LDA gives monoclinic ZrTi3O8 (C2/m) a unit cell dimension a of 9.194 Å, a cell length b of 6.018 Å, a unit cell dimension c of 4.631 Å, a mass density of 4.703 g/cm^3, a mean nearest-neighbour distance of 1.947 Å and a conventional unit cell angle β of 90.50 °.
When CuGaO2 (R-3m) is measured, the density is 6.034 g/cm³ (X-ray). PBE gives 2H delafossite CuGaO2 a unit cell dimension a of 3.022 Å, a unit cell dimension c of 11.57 Å, a mass density of 6.001 g/cm^3, a mean nearest-neighbour distance of 1.910 Å, a shortest Cu nearest-neighbour distance of 1.873 Å and a longest Cu bond length in the first coordination shell of 1.873 Å.
PBE predicts that monoclinic CdHg5Te6 (C2) (+3% biaxial strain in the (001) plane) has a unit cell dimension a of 22.66 Å, a cell length b of 4.979 Å, a unit cell dimension c of 7.851 Å, a mass density of 7.396 g/cm^3, a mean nearest-neighbour distance of 2.744 Å and a shortest Cd nearest-neighbour distance of 2.841 Å.
PBEsol gives monoclinic In7N2P3As2 (Cm) (-0.5% biaxial strain in the (010) plane) a unit cell dimension a of 13.20 Å, a cell length b of 4.031 Å, a unit cell dimension c of 11.88 Å, a mass density of 5.664 g/cm^3, a mean nearest-neighbour distance of 2.381 Å and a shortest As nearest-neighbour distance of 2.578 Å.
PBEsol gives monoclinic Ta6O (C2/m) (-1% biaxial strain in the (001) plane) a unit cell dimension a of 4.801 Å, a cell length b of 9.495 Å, a unit cell dimension c of 4.894 Å, a mass density of 16.49 g/cm^3, a mean nearest-neighbour distance of 2.157 Å and a shortest Ta nearest-neighbour distance of 2.051 Å.
PBEsol gives monoclinic Al2AsSb (Cm) a unit cell dimension a of 21.78 Å, a cell length b of 4.193 Å, a unit cell dimension c of 7.253 Å, a mass density of 3.998 g/cm^3, a mean nearest-neighbour distance of 2.527 Å and a conventional unit cell angle β of 109.4 °.
rev-vdW-DF2 predicts that monoclinic Mg3GeO4 (Cm) has a unit cell dimension a of 4.284 Å, a cell length b of 4.220 Å, a unit cell dimension c of 9.798 Å, a mass density of 4.005 g/cm^3, a mean nearest-neighbour distance of 2.019 Å and a conventional unit cell angle β of 101.2 °.
PBE+U predicts that orthorhombic Rb2CrO3 (Cmce) has a unit cell dimension a of 5.928 Å, a cell length b of 12.08 Å and a unit cell dimension c of 13.46 Å.